* adsorbate-free Si(001)-(2×1) strained biaxially by +3.0% in the surface plane, neutral In atom on Si's site, lateral cell area of 2.51 nm²: r2SCAN+rVV10 (remark: a bare dimer is flat rather than buckled in some state; a structure isn't fully relaxed; on this stretched face a flat dimer may be lower; the reference has a trapped carrier, so it depends on that one's depth) mean In–host bond distance at a fourth-layer site between the dimer rows 2.58 angstrom, ⟨d(In–host)⟩, layer 9 2.55 angstrom